Crystal  Symmetry  Case  Theory  Separation of the zinc–tellurium neighbours most extended by the load at 0% applied tensile strain [angstrom]  Separation of the zinc–tellurium neighbours most extended by the load at 1% applied tensile strain [angstrom]  Separation of the zinc–tellurium neighbours most extended by the load at 2.5% applied tensile strain [angstrom]  Separation of the zinc–tellurium neighbours most extended by the load at 5% applied tensile strain [angstrom]  Separation of the zinc–tellurium neighbours most extended by the load at 7.5% applied tensile strain [angstrom]  Separation of the zinc–tellurium neighbours most extended by the load at 10% applied tensile strain [angstrom]
ZnTe  F-43m  tensile axis ∥ [111], all other σ_ij = 0  r2SCAN  2.648  2.662  2.683  2.727  2.777  2.842